DFT results

Ti$_{3}$Mo$_{2}$Si$_{3}$C$_{8}$ (P3m1), gallium substitutional on silicon (site 1 of 3), 16.7% Ga substitution by PBEsol → density of states within about 0.4 eV of the Fermi level 0.342 states/eV per atom
niobium silicide (Nb$_{5}$Si$_{3}$) (I4/mcm) by r²SCAN → density of states within about 0.4 eV of the Fermi level 0.384 states/eV per atom
intermetallic ScIr$_{2}$Ga$_{4}$ (R$\bar{3}$m), silicon substitutional on gallium (10-fold site), 1 out of 16 by r²SCAN → density of states within about 0.4 eV of the Fermi level 0.398 states/eV per atom
intermetallic Sc$_{12}$TiIn$_{3}$ (P4/mmm), magnesium substitutional on indium (site 1 of 2), 1 out of 6 by HSE06 → density of states within about 0.4 eV of the Fermi level 1.014 states/eV per atom
FeRhNi6 (P4/mmm), Ru substituting for Fe, 1 in 4 by PBEsol → density of states within about 0.4 eV of the Fermi level 1.408 states/eV per atom, spin polarisation near the Fermi level -37.50 %, net spin moment of the cell 26.9 μB, largest spin moment on one atom 2.897 μB
niobium tungsten molybdenum sulfide (NbW$_{2}$MoS$_{8}$) (Imm2) by HISS → density of states within about 0.4 eV of the Fermi level 0.187 states/eV per atom
Sc8Te3Se (Amm2) by r2SCAN+SOC → density of states within about 0.4 eV of the Fermi level 0.822 states/eV per atom
Nb3Mo13 (Pm-3m), Re substituting for Mo (site 3 of 4), 1 in 26 by vdW-DF2 → density of states within about 0.4 eV of the Fermi level 0.542 states/eV per atom
intermetallic Ti$_{2}$Rh (I4/mmm), iron substitutional on titanium, 1 out of 18 by PBEsol → density of states within about 0.4 eV of the Fermi level 0.745 states/eV per atom, spin polarisation near the Fermi level 7.65 %, net spin moment of the cell 2.193 μB, largest spin moment on one atom 2.139 μB
MgLa2CBi (P4/mmm), Cd substituting for Mg, 1 in 6 by HSEsol → density of states within about 0.4 eV of the Fermi level 0.346 states/eV per atom
LaGa2Al2 (I4/mmm), Sr substituting for La, 1 in 9 by PBEsol → density of states within about 0.4 eV of the Fermi level 0.432 states/eV per atom
Sr2Pt4AlGe3 (P-4m2) by HSE06 → density of states within about 0.4 eV of the Fermi level 0.435 states/eV per atom
intermetallic Nb$_{2}$TaW$_{6}$ (C2/m) by HSE06 → density of states within about 0.4 eV of the Fermi level 0.388 states/eV per atom
Zr2AuC (P63/mmc), neutral Zr vacancy, 32-atom cell by r2SCAN+SOC → density of states within about 0.4 eV of the Fermi level 0.645 states/eV per atom
zirconium vanadium nitride (Zr$_{3}$VN$_{4}$) (R$\bar{3}$m) by r²SCAN (remark: doubtful: a missing or small moment may come from starting with too little spin, or none) → density of states within about 0.4 eV of the Fermi level 0.503 states/eV per atom
SrLa2P (Cm), neutral P vacancy, 36-atom cell by SCAN+rVV10 → density of states within about 0.4 eV of the Fermi level 1.306 states/eV per atom
titanium tantalum niobium carbide (TiTa$_{2}$NbC$_{4}$) (P4mm), zirconium substitutional on tantalum (site 1 of 2), 1 out of 8 by PBEsol → density of states within about 0.4 eV of the Fermi level 0.310 states/eV per atom
titanium arsenide (Ti$_{2}$As) (Pnma), gallium substitutional on arsenic, 1 out of 8 by LDA → density of states within about 0.4 eV of the Fermi level 0.932 states/eV per atom
copper titanium chromium sulfide (Cu$_{2}$Ti$_{3}$CrS$_{8}$) (R$\bar{3}$m), neutral chromium antisite on the titanium site, calculated in a cell of 28 atoms by HSE06 (remark: not the ground state) → density of states within about 0.4 eV of the Fermi level 0.126 states/eV per atom, largest spin moment on one atom 2.946 μB
Be12Mo (I4/mmm), neutral Be vacancy (14-fold site), 52-atom cell by r2SCAN+SOC → density of states within about 0.4 eV of the Fermi level 0.170 states/eV per atom
Zr6InAl (Pm-3) by HSE06 → density of states within about 0.4 eV of the Fermi level 0.897 states/eV per atom
barium chromium nickel arsenide (BaCrNiAs$_{2}$) (I$\bar{4}$m2), neutral missing barium atom, calculated in a cell of 25 atoms by TASK (remark: doubtful) → density of states within about 0.4 eV of the Fermi level 0.321 states/eV per atom, spin polarisation near the Fermi level 80.18 %, net spin moment of the cell 7.998 μB, largest spin moment on one atom 3.100 μB
niobium selenide (Nb$_{5}$Se$_{4}$) (I4/m) by rMS-RPBEl → density of states within about 0.4 eV of the Fermi level 0.543 states/eV per atom
intermetallic La$_{2}$Pt$_{3}$PdSn$_{2}$ (P3m1), neutral missing palladium atom, calculated in a cell of 32 atoms by rev-vdW-DF2 → density of states within about 0.4 eV of the Fermi level 0.621 states/eV per atom
zirconium silicide (Zr$_{5}$Si$_{3}$) (Fmmm), aluminum substitutional on silicon (9-fold site), 1 out of 12 by r2SCAN+D3(BJ)-ATM+SOC → density of states within about 0.4 eV of the Fermi level 0.888 states/eV per atom
intermetallic Ca$_{3}$IrSn$_{3}$ (C2/m) by vdW-DF2 → density of states within about 0.4 eV of the Fermi level 0.456 states/eV per atom
Fe4CoNiSn6 (Immm) by r²SCAN → density of states within about 0.4 eV of the Fermi level 0.613 states/eV per atom, spin polarisation near the Fermi level -27.04 %, largest spin moment on one atom 2.647 μB
titanium silver fluoride (TiAg$_{2}$F$_{8}$) (P$\bar{3}$m1) by BLYP → density of states within about 0.4 eV of the Fermi level 0.472 states/eV per atom
intermetallic PtNiCu$_{2}$ (I4/mmm) by HSE06 → density of states within about 0.4 eV of the Fermi level 0.490 states/eV per atom
intermetallic Ag$_{2}$Sn (C2/m), arsenic substitutional on tin, 1 out of 12 by LDA → density of states within about 0.4 eV of the Fermi level 0.327 states/eV per atom
intermetallic Ba$_{5}$In$_{2}$Sn (Fmmm), silicon substitutional on tin, 1 out of 4 by r²SCAN → density of states within about 0.4 eV of the Fermi level 0.938 states/eV per atom
intermetallic PtAgBi$_{2}$ (P$\bar{3}$m1), magnesium substitutional on bismuth, 1 out of 18 by r²SCAN → density of states within about 0.4 eV of the Fermi level 0.344 states/eV per atom